Simulation summary

rev-vdW-DF2 predicts that an ordered monolayer of the sulfonic acid C10H5F17O3S (R-SO3H → RSO3* + H*, R = 1H,1H,2H,2H-perfluorodecyl, H* on a surface anion) on bare rutile SnO2(110) (2.33 molecules per nm², 1 per cell) (remark: this kind of calculation missed its lab check; sensitive to the slab's thickness; such tilts were far too large) has a tilt of the tails from the surface normal of 56 degrees. r²SCAN+rVV10 predicts that the etch step *TaOF + *F → TaOF2(g) (the Ta is an adatom, and takes F from the terrace) on Ta(110) with 0.8 F/nm² on the terrace (1.23 nm² cell) (remark: not checked against measurements; a higher saddle may lie on the way) has an activation barrier of 0.68 eV.